Computed values

Ge₃Si₃N₈ (space group R3, No. 146), uniaxial [0001] strain of -3% by GGA-PBEsol => strain energy 13.37 meV atom⁻¹, σ_uniaxial (tensile > 0) -13.10 GPa
TaAg₂LiSe₄ (space group I4̄, No. 82), uniaxial [100] strain of -4.5% by r²SCAN => strain energy 4.007 meV atom⁻¹, σ_uniaxial (tensile > 0) -1.058 GPa
CrCs₄GeBr₁₂ (space group R3̄m, No. 166), uniaxial [0001] strain of -3% by CHGNet 0.3.0 (machine-learned potential) => strain energy 1.273 meV atom⁻¹, σ_uniaxial (tensile > 0) -0.374 GPa
Ni₅Cu₅Co₂ (space group C2/m, No. 12), +1.5% equibiaxial strain in (001) by EAM (force field) => strain energy 2.681 meV atom⁻¹, avg. in-plane stress (+ = tension) 2.405 GPa